Calculated properties

ScTiN (Pnma), (100) surface, 10.6 Å film | r2SCAN+D3(BJ) (remark: doubtful: the cells may differ in a second way, such as a distortion that only some of them made, so their differences needn't come from the stated change) | density of states within about 0.2 eV of the Fermi energy: 0.680 states/eV per atom
Zr4PtGa (P4/mcc), (101) surface, 8.4 Å film | LDA | density of states within about 0.2 eV of the Fermi energy: 1.135 states/eV per atom
MgLaPd$_{2}$ (R$\bar{3}$m), (10$\bar{1}$0) surface, 7.8 Å film | r2SCAN | density of states within about 0.2 eV of the Fermi energy: 0.457 states/eV per atom
LaNi$_{2}$Ga (R$\bar{3}$m) | PBEsol | density of states within about 0.2 eV of the Fermi energy: 0.723 states/eV per atom | Fermi-surface average of v$_{F}$: 3.819 10⁵ m/s | Voigt–Reuss–Hill shear modulus: 34.50 GPa | polycrystalline Young's modulus (Hill): 92.11 GPa | single-crystal elastic constant C11: 173.2 GPa | single-crystal elastic constant C12: 69.98 GPa
Sc$_{4}$PdAg$_{3}$ (P4/mmm), (110) surface, 4.7 Å film | HSE06 | density of states within about 0.2 eV of the Fermi energy: 0.786 states/eV per atom
Rh (rhodium), (0001) film, about 13 Å thick, with Ni for the outermost Rh | r2SCAN | density of states within about 0.2 eV of the Fermi energy: 1.258 states/eV per atom | near-E$_{F}$ spin polarization: -11.06 % | maximum atom-resolved spin moment: 1.030 μB
SrNiCu$_{2}$Ga$_{4}$ (R$\bar{3}$m), (10$\bar{1}$0) surface, 5.9 Å film | HSE06 | density of states within about 0.2 eV of the Fermi energy: 0.294 states/eV per atom
Pd$_{2}$Zn$_{3}$Al$_{2}$ (C2/m) | HSE06 | density of states within about 0.2 eV of the Fermi energy: 0.150 states/eV per atom
Ca2Ag, (10-10) film, about 7 Å thick | PBEsol | density of states within about 0.2 eV of the Fermi energy: 0.907 states/eV per atom
IrCo (R$\bar{3}$m), (10$\bar{1}$1) surface, 6.8 Å film | HSE12 (remark: doubtful: the cells may be in different spin or electronic states, so their differences needn't come from the stated change) | density of states within about 0.2 eV of the Fermi energy: 0.353 states/eV per atom | near-E$_{F}$ spin polarization: 13.37 % | maximum atom-resolved spin moment: 2.290 μB
SrAu2Ga2Sn, (11-20) film, about 9 Å thick, with Ag for the outermost Au | r2SCAN (remark: doubtful) | density of states within about 0.2 eV of the Fermi energy: 0.356 states/eV per atom
CoAuSn$_{4}$, (10-10) film, about 8 Å thick ({211} on the underlying cubic axes), with In for the outermost Sn | r2SCAN (remark: doubtful: a label or description may not fit the structure that was computed) | density of states within about 0.2 eV of the Fermi energy: 0.573 states/eV per atom
Sc4Pd2AgIn (R-3m) | HSE06 | density of states within about 0.2 eV of the Fermi energy: 0.512 states/eV per atom
Ir2Co (C2/m), (100) surface, 14.0 Å film | BLYP | density of states within about 0.2 eV of the Fermi energy: 1.341 states/eV per atom | near-E$_{F}$ spin polarization: -7.81 % | maximum atom-resolved spin moment: 1.547 μB
Ba$_{2}$CuO$_{3}$ (Immm), (100) surface, 3.8 Å film | PBEsol (remark: doubtful) | density of states within about 0.2 eV of the Fermi energy: 0.262 states/eV per atom
AgCuAu$_{2}$Sn$_{2}$ (Cmme), (010) surface, 6.6 Å film | r2SCAN+D3(BJ)+SOC (remark: doubtful) | density of states within about 0.2 eV of the Fermi energy: 0.311 states/eV per atom
V6Au (R-3), (10-10) surface, 16.1 Å film | HSE06 | density of states within about 0.2 eV of the Fermi energy: 0.665 states/eV per atom
CdBiSb (P3m1) | PBEsol | density of states within about 0.2 eV of the Fermi energy: 0.451 states/eV per atom | Voigt–Reuss–Hill shear modulus: 18.15 GPa | polycrystalline Young's modulus (Hill): 48.20 GPa | single-crystal elastic constant C11: 73.75 GPa | single-crystal elastic constant C12: 26.71 GPa | single-crystal elastic constant C13: 40.44 GPa
NbNi3, (001) film, about 14 Å thick, with Ta for the outermost Nb | HSE06 | density of states within about 0.2 eV of the Fermi energy: 0.361 states/eV per atom
Ir$_{2}$Cu$_{3}$Al$_{3}$ (P3m1), (11$\bar{2}$0) surface, 6.2 Å film | HSE06 | density of states within about 0.2 eV of the Fermi energy: 0.338 states/eV per atom
Pt$_{2}$Pd$_{3}$Cu (P4/mmm), (110) surface, 3.9 Å film | HSE06 (remark: doubtful) | density of states within about 0.2 eV of the Fermi energy: 0.631 states/eV per atom
W$_{2}$Cr, (101) film, about 12 Å thick ({310} on the underlying cubic axes) | r2SCAN | density of states within about 0.2 eV of the Fermi energy: 0.661 states/eV per atom
Co$_{2}$CuSn$_{4}$ (R$\bar{3}$m) | PBEsol | density of states within about 0.2 eV of the Fermi energy: 0.542 states/eV per atom | Voigt–Reuss–Hill shear modulus: 49.52 GPa | polycrystalline Young's modulus (Hill): 129.3 GPa | single-crystal elastic constant C11: 164.4 GPa | single-crystal elastic constant C12: 87.96 GPa | single-crystal elastic constant C13: 78.32 GPa
MgIrZn2 (I4/mmm) | HSE06 | density of states within about 0.2 eV of the Fermi energy: 0.290 states/eV per atom | Fermi-surface average of v$_{F}$: 8.458 10⁵ m/s
Cr$_{3}$Fe$_{3}$GeAs$_{2}$ (P$\bar{6}$2m), (10$\bar{1}$0) surface, 15.3 Å film | PBEsol | density of states within about 0.2 eV of the Fermi energy: 0.900 states/eV per atom | near-E$_{F}$ spin polarization: 22.19 % | maximum atom-resolved spin moment: 2.737 μB
Ir$_{8}$Pt (I4/mmm), (101) surface, 3.5 Å film | r2SCAN | density of states within about 0.2 eV of the Fermi energy: 1.303 states/eV per atom
L12 Pt3In (Pm-3m), (311) surface, 7.2 Å film | SG4 | density of states within about 0.2 eV of the Fermi energy: 0.852 states/eV per atom
BaMg$_{2}$Ga$_{6}$ (Immm), (100) surface, 4.3 Å film | r2SCAN | density of states within about 0.2 eV of the Fermi energy: 0.308 states/eV per atom
Sc$_{4}$HfAl$_{2}$ (R$\bar{3}$m) | LDA | density of states within about 0.2 eV of the Fermi energy: 1.190 states/eV per atom
Y$_{6}$N$_{5}$F, (010) film, about 10 Å thick ({110} on the underlying cubic axes) | mBEEF | density of states within about 0.2 eV of the Fermi energy: 0.227 states/eV per atom
TaTi2SiC4 (P3m1), (11-20) surface, 4.9 Å film | HSE06 | density of states within about 0.2 eV of the Fermi energy: 0.106 states/eV per atom
alpha-hafnium diantimonide, (010) surface, 3.7 Å film | r2SCAN | density of states within about 0.2 eV of the Fermi energy: 0.672 states/eV per atom